Formula	Space group	System	Functional	Remark	Result
Sc18Mo2PoO36	P-3	-	r²SCANh	-	formation energy from the elements -3.4 eV atom⁻¹
Sc2SiTe	I41/amd	-	DFT-r2SCAN	-	shear modulus 44 GPa; Young's modulus 109 GPa
Sr4Zn3Ga	Pmm2	(001) surface	RPBE	relaxed again to a c axis 8% longer than its try's	RPBE adsorption energy of N -0.47 eV
Zr4Os2N	Fd-3m, cubic	-	DFT-r2SCAN	-	equilibrium crystal shape (ECS) elongation 1; equilibrium crystal shape (ECS) flatness 1; surface energy weighted by Wulff facet area fractions 2.307 J/m2; E_form (5 nm NP) -0.619 eV atom⁻¹; equilibrium morphology sphericity 0.99
MnCuAs	Pnma, orthorhombic	point defect Mg_i	DFT-r2SCAN	-	change in cell volume induced by one extra magnesium atom 23.3 Å^3; M_tot(host cell + one Mg atom) − M_tot(host cell) 1.79 Bohr magnetons
Li3Mn4Fe2O12	P-1, triclinic	-	DFT-r2SCAN	-	maximum atomic magnetic moment μ_max 3.89 Bohr magnetons; μ_0M_s 0.17 T; energetic preference for ferromagnetism over the lowest-lying alternative ordering -60 meV per magnetic atom
Pt15AgB16	Cm, monoclinic	-	DFT (LDA)	-	bulk modulus B0 226 GPa
Sc4TiCo5 (105)	P4/mmm, tetragonal	-	DFT-r2SCAN	-	E_surf 2.0 J/m2
Ca4MnF10	R-3m, rhombohedral	point defect V_Mn (q = 0)	r²SCAN+U	-	total magnetic moment change ΔM upon vacancy formation 3 Bohr magnetons
CdGaSbTe	R3m, rhombohedral	-	DFT-HSE06	-	theoretical bandgap energy 0.6 eV
SrIn2O4	Pnma	gap: HSE06, wavelength: 589, thickness: 500	r²SCAN with independent particles and HSE06's gap, at 589 nm	-	real part of the refractive index at 589 nm (provided the direct gap exceeds the photon energy) 2.02; birefringence at 589 nm (if below the direct band gap) 0.032
CaYO(BO3)	Pnma, orthorhombic	-	DFT-r2SCAN	-	theoretical minimum vertical gap between the valence and conduction bands 4.95 eV
ordered Mg0.5Cd0.25Zn0.25O (103)	I-42m, tetragonal	-	DFT-r2SCAN	-	E_surf 1.5 J/m2
ZnAl2GeN4	Pmn21, orthorhombic	-	DFT-r2SCAN	-	bulk modulus B0 199 GPa
YMoN2	Pnma, orthorhombic	-	DFT-r2SCAN	-	shear modulus 148 GPa; Young's modulus 364 GPa
orthorhombic CaVO3 (121)	-	-	DFT-r2SCAN	-	E_surf 1.1 J/m2
Sc3ZnO	Pm-3m, cubic	-	r²SCAN+rVV10	-	volume 16 Å3/atom
La4IrAg	F-43m	neutral Ir vacancy, Ir-rich	DFT-r2SCAN	-	defect formation energy 2.6 eV
NiIr4	I4/m	(101) surface	DFT-r2SCAN	-	E_surf 2.9 J/m2
Ho2CdGe2	P4/mbm	(221) surface	DFT-r2SCAN	-	E_surf 1.2 J/m2
AgIn3Sb2Te2	P-4m2, tetragonal	point defect V_Te (q = 0)	r²SCAN+rVV10	-	total magnetic moment change ΔM upon vacancy formation 0.00 Bohr magnetons
Ca5Al5Bi	P-6m2, hexagonal	-	DFT-r2SCAN	-	magnetic moment per atom 0.0 μB/atom
Lu2ZrO5	P-1, triclinic	no spin	DFT-r2SCAN	-	theoretical density 8.25 g/cm³; E_coh 7.36 eV atom⁻¹
PbMn24Si7O32F16	Cm	-	r²SCAN+U	-	volume 12 Å3/atom